Simulation summary

At the HSE06 ΔSCF on r2SCAN+rVV10 geometries level, a Si atom (in Cl2HOSi; bonded to O and 2 Cl, and to O of the surface) of the adsorbed product of the step O-SiCl3* + H2O → O-SiCl2(OH)* + HCl (earlier: SiCl4 binds at O-H and loses Cl as HCl) on amorphous SiO2 with 4.1 OH per nm² (coverage 0.69 per nm²) (remark: its lab check passed, but had no case like this; one small patch, and a learned potential made the glass; the surface is metastable, as it has a lower form; the product may have lower forms) shows a Si 2p3/2 core ionization energy (relative to the vacuum level of the surface with no adsorbate, calibrated using one experimental peak) of 109.16 eV and a Si 2p3/2 CLS relative to the substrate component of 0.25 eV.

At the PBEsol ΔSCF on r2SCAN+rVV10 geometries level, a surface Si atom (bonded to 3 Si, and to Al of the adsorbate; 0.1 Å below the adsorbate-free surface's top heavy atom; one of 2 alike) beside reacted AlHMe2 (split into CH4Al (on Si) and CH3 (on Si)) on clean Si(100)-p(2×2) with buckled dimers (areal coverage of 0.85 per square nanometer) (remark: its lab check passed, but had no case like this; other products may be lower) shows a Si 2p3/2 core ionization energy (relative to the vacuum level of the surface with no adsorbate, calibrated using one experimental peak) of 104.13 eV and a Si 2p3/2 CLS relative to the substrate component of -0.21 eV.

At the RPBE ΔSCF on r2SCAN+rVV10 geometries level, a Si atom (bonded to O and 3 C) of gaseous methoxytrimethylsilane (SiMe3(OMe)) (isolated gas-phase molecule) shows an E_B(Si 2p3/2) (E_vac = 0, calibrated to one experimental line) of 106.23 eV and a Si 2p3/2 core-level shift with respect to Si bound to 4 H atoms in gaseous SiH4 of -0.87 eV.

According to r2SCAN ΔSCF on r2SCAN+rVV10 geometries, a surface Si atom (bonded to 3 N, and to O of the adsorbate; 1.5 Å below the adsorbate-free surface's top heavy atom) beside reacted W(CO)6 (turned into C6H2NO6W (with NH2 from the slab, on Si)) on β-Si3N4(0001) with 6.0 NH2 and 6.0 NH per nm² (coverage 0.67 per nm²) (remark: its lab check passed, but had no case like this; other products may be lower) has a Si 2p3/2 core ionization energy (relative to the vacuum level of the surface with no adsorbate, calibrated using one experimental peak) of 105.35 eV, a Si 2p3/2 CLS relative to the substrate component of 0.68 eV, an initial-state contribution to the Si 2p3/2 core-level shift relative to the substrate peak of 0.58 eV and a Si 2p3/2 final-state shift vs. the substrate line of 0.10 eV.

According to RPBE ΔSCF on r2SCAN+rVV10 geometries, a Si atom (in C6H15O3Si; bonded to 3 O, and to W of the surface) of reacted Si(OEt)4 (split into C6H15O3Si (on W) and C2H5O (on W)) on bare (110)-oriented tungsten surface (areal coverage of 0.88 per square nanometer) (remark: its lab check passed, but had no case like this; other products may be lower) has a BE(Si 2p3/2) relative to the Fermi edge with single-line experimental calibration of 101.06 eV.

At the PBEsol ΔSCF on r2SCAN+rVV10 geometries level, a surface Si atom (bonded to 3 Co and 3 Si; level with the surface's top heavy atom; one of 9 alike) of bare CoSi2(111), ending in a Si-Co-Si trilayer (remark: its lab check passed, but had no case like this) shows a BE(Si 2p3/2) relative to the Fermi edge with single-line experimental calibration of 98.83 eV and a Si 2p3/2 CLS relative to the substrate component of -0.75 eV.

At the HSE06 ΔSCF on r2SCAN+rVV10 geometries level, a Si atom (in Br3Si; bonded to 3 Br, and to 3 O and Al of the surface) of reacted SiBr4 (split into Br3Si (on Al and O) and Br (on Al)) on Al2O3(0001) (α phase, clean surface) (areal coverage of 0.73 per square nanometer) (remark: its lab check passed, but had no case like this; other products may be lower) shows a Si 2p3/2 core ionization energy (relative to the vacuum level of the surface with no adsorbate, calibrated using one experimental peak) of 108.85 eV.

At the PBEsol ΔSCF on r2SCAN+rVV10 geometries level, a surface Si atom (bonded to 4 Ni, and to C of the adsorbate; 0.2 Å above the adsorbate-free surface's top heavy atom) beside reacted CF2 (split into CF (on Ni and Si) and F (on Si)) on NiSi(010) (clean surface, Pnma indexing, b = shortest axis) (areal coverage of 0.89 per square nanometer) (remark: its lab check passed, but had no case like this; the thin slab distorts; the surface is metastable, as it has a lower form; other products may be lower) shows a BE(Si 2p3/2) relative to the Fermi edge with single-line experimental calibration of 99.33 eV and a Si 2p3/2 CLS relative to the substrate component of -0.43 eV.

At the RPBE ΔSCF on r2SCAN+rVV10 geometries level, a Si atom (bonded to N and 3 C) of intact adsorbed SiMe3(NEt2) on bare (110)-oriented molybdenum surface (areal coverage of 0.89 per square nanometer) (remark: its lab check passed, but had no case like this; the hole is probably overscreened in this small cell) shows a BE(Si 2p3/2) relative to the Fermi edge with single-line experimental calibration of 101.31 eV.

At the PBEsol ΔSCF on r2SCAN+rVV10 geometries level, a Si atom (in C3H9Si; bonded to 3 C, and to N of the surface) of reacted SiMe3Cl (split into C3H9Si (on N and Ti) and Cl (on Ti)) on pristine TiN (100) facet (areal coverage of 0.86 per square nanometer) (remark: its lab check passed, but had no case like this; other products may be lower) shows a BE(Si 2p3/2) relative to the Fermi edge with single-line experimental calibration of 101.45 eV.